Simulation summary

Compound, Space group, System, Method, Substitution energy [eV]
tetragonal Li4SSe, P4/mmm, "nitrogen incorporated on the sulfur sublattice (N_S), sublattice concentration 1/4", DFT-PBEsol, 4.8